[DFT-r2SCAN] HoRu₂P₂ (I4/mmm, #139): bulk modulus B0 = 182 GPa
[DFT-HSE06] Ba₂LaNbO₆ (R3̄, #148): calculated smallest direct band-gap energy Eg,dir = 4.71 eV, calculated band gap in the presence of spin-orbit coupling = 4.68 eV
[r2SCAN+rVV10] Mg₂Ga₂Te₂S₃ (P3̄m1, #164): electron mass m* in the basal (ab) plane = 0.27 m0, electron effective mass along c = 0.50 m0
[r2SCAN+rVV10] Ca₂SI₂ (R3̄m, #166): electron band mass = 0.81 m0
[DFT-r2SCAN] HfMn₂Ge₂ (I4/mmm, #139): imaginary part of the dielectric constant due to interband transitions at 3 eV = 12, imaginary part of the dielectric constant due to interband transitions at 5 eV = 10
[DFT-r2SCAN] ScZrRu₂ (Fm3̄m, #225): plasma frequency = 6.00 eV, root-mean-square Fermi velocity = 7.73 ×10⁵ m/s, interconnect figure of merit ρλ = 10.9 ×10⁻¹⁶ Ω m²
[r2SCAN+U] Ba₂Cu₂FeF₁₁ (P3₂, #145): V/N = 13.9 Å³/atom
[r2SCAN+U] Na₃Tl₃CoF₈ (R3̄m, #166): electron mass m* in the basal (ab) plane = 0.28 m0, electron effective mass along c = 3.2 m0
[DFT-r2SCAN] KBi₄F₁₃ (I4̄, #82): Bi–F nearest-neighbor distance = 2.19 Å, K–F nearest-neighbor distance = 2.56 Å
[DFT-r2SCAN] FeCo₂NiN (P4/mmm, #123): real part of the relative permittivity at 633 nm = 1.1, imaginary part of the dielectric function at 633 nm = 19
[r2SCAN+rVV10] ordered W₀.₅Mo₀.₅S₂ (Cmm2, #35): average Bader volume of W = 12.7 Å³, average Bader volume of Mo = 12.3 Å³, average Bader volume of S = 21.3 Å³
[DFT-r2SCAN] MgIn₅Ga (P4/mmm, #123): modulus of rigidity (G) = 6.8 GPa, E = 19.5 GPa, negative ratio of transverse to axial strain = 0.43, density = 6.39 g/cm³, B = 43.3 GPa, universal anisotropy index A^U = 1.9
[DFT-r2SCAN] Y₄Rh₉Si₅ (R3̄m, #166): Y 4d PDOS at EF (states/eV/Y atom) = 0.45, Rh 4d PDOS at EF (states/eV/Rh atom) = 0.33, Si 3p PDOS at EF (states/eV/Si atom) = 0.28
[DFT-r2SCAN] K3DyHo2O6 (C2/m): ΔHf = -3.05 eV per atom
[DFT-r2SCAN] K₂RhOs₃O₁₂ (R3̄m, #166): number of electrons in occupied 3p states per K atom = 6.0, centre of gravity of the occupied K 3p states with respect to the Fermi energy = -13.63 eV, number of electrons in occupied 4d states per Rh atom = 7.1, centre of gravity of the occupied Rh 4d states with respect to the Fermi energy = -2.99 eV, number of electrons in occupied 5d states per Os atom = 5.1, centre of gravity of the occupied Os 5d states with respect to the Fermi energy = -5.59 eV
[r2SCAN+rVV10] ZnIn₂Bi (R3m, #160): real part of the relative permittivity at 633 nm = -20, imaginary part of the dielectric function at 633 nm = 23
[DFT-r2SCAN] ScMg2Pt (F-43m): average Bader volume of Sc = 12.1 Å³, average Bader volume of Mg = 7.1 Å³, average Bader volume of Pt = 46.5 Å³
[DFT-r2SCAN] Sc4Pt2Ga (R-3m): ΔHf = -0.99 eV per atom
[DFT-r2SCAN] BaLa₂O₄ (C2/c, #15): hull distance = 68 meV per atom, cohesive energy = 6.40 eV per atom, density = 5.71 g/cm³
[r2SCAN+U+rVV10] RbCaTiCl₆ (C2/c, #15): mh* (4° from a) = 8.6 m0, effective hole mass parallel to b = 48 m0
[r2SCAN+U] SrMo(BO₃)₂ (R3̄, #148): magnetization = 0.20 T
[r2SCAN+rVV10 shifted to the HSE06 gap] AuSe6Br2 (P-1): static index of refraction (electronic only) = 3.33, high-frequency dielectric constant ε∞ = 11.1, index of refraction at 589 nm = 2.93, long-wavelength refractive-index anisotropy = 1.442, double refraction for 589 nm light = 0.801, E_onset (direct absorption, α = 1/μm) = 1.04 eV
[DFT-r2SCAN] SrAu₆Ga₄ (P6̄m2, #187): modulus of rigidity (G) = 21.7 GPa, E = 60.8 GPa, negative ratio of transverse to axial strain = 0.40, density = 12.4 g/cm³, B = 101 GPa, universal anisotropy index A^U = 0.34
[r2SCAN+rVV10 shifted to the HSE06 gap] Ag₂TcCl₆ (R3̄, #148): no(589 nm) = 2.40, nc(589 nm) = 2.34